RuCs4O4, thin film exposing the (010) face, ~13 Å thick, indexed on the ordered crystal's axes | HISS | conduction band minimum below the vacuum level 2.60 eV
InCa4Sb (P4/mmm, tetragonal), (101) facet, film thickness 4.3 Å | r²SCAN+SOC | conduction band minimum below the vacuum level 2.08 eV
GaCoIrSc (F-43m, cubic), (110) facet, film thickness 6.4 Å | HSE06 hybrid DFT (remark: doubtful: it includes the strain energy of another functional's geometry) | E_surf 2.12 J/m²
AlPd5Mg2 (Pbam, orthorhombic), (100) facet, film thickness 13.5 Å | DFT (PBEsol) | E_surf 1.74 J/m²
SnRuLi2O6 (Pnn2, orthorhombic), (100) facet, film thickness 7.4 Å | DFT (PBEsol) | net spin moment 0.12 μB/atom
TaZrScO6 (P4_2nm, tetragonal), (100) facet, film thickness 4.8 Å | r²SCAN+D3(BJ) | conduction band minimum below the vacuum level 3.58 eV
NiPdBaO4 (Imma, orthorhombic) | WC | maximum spin magnetic moment on a single atom 1.464 Bohr magnetons
Ca4S3 (R-3m), (11-20) surface, 9.9 Å film | SevenNet-0 (machine-learned potential) | E_surf 0.59 J/m²
ordered K2SiAs0.5P1.5 (Cm, monoclinic) | MACE-MPA-0+D3(BJ) (machine-learned potential) | bulk modulus B 33 GPa
ordered AgTe0.5S0.5 (Pc, monoclinic), neutral F at an interstitial site (F_i), 32-site supercell, all Δμ = 0 relative to the elemental phases | r2SCAN meta-GGA (remark: doubtful: it includes the strain energy of another functional's geometry) | defect formation energy -1.18 eV
AlCa2Ba (P2_1/m, monoclinic) | r2SCAN meta-GGA | unit cell dimension a 5.347 Å | unit-cell edge length b 9.144 Å | length of lattice vector c 7.107 Å | ρ_calc 2.521 g/cm^3 | average nearest-neighbor distance 3.322 Å | average bond length from Al to its 9 closest atoms 3.475 Å
NiSc3C4 (Immm, orthorhombic), W at the Sc position (WSc) (8-fold site), substitution level 1/12 | r²SCAN+rVV10+SOC | electronic density of states near the Fermi level (within about 0.4 eV) 0.327 states/eV per atom
AuPtCa2 (Amm2, orthorhombic), neutral Ca-on-Au antisite defect (CaAu), 24-atom supercell | r2SCAN meta-GGA | mean radial displacement of the defect's first coordination shell (positive outward) 0.123 Å | maximum displacement of a host atom from its unrelaxed position 0.232 Å
Ga2In2N3As (Cm, monoclinic), (010) facet, film thickness 8.5 Å | DFT (PBEsol) | E_vac − E_VBM 4.85 eV
Co6V7 (R-3m, rhombohedral) | r2SCAN meta-GGA | V/N 11.7 Å³/atom
Sc3Ru2Ga (P4/mmm) | r2SCAN meta-GGA | electronic density of states near the Fermi level (within about 0.4 eV) 0.452 states/eV per atom | Hill shear modulus 61.46 GPa | Young's modulus E in the Hill approximation 158.3 GPa | elastic stiffness constant C11 223.6 GPa | elastic stiffness constant C12 72.39 GPa | elastic stiffness constant C13 87.24 GPa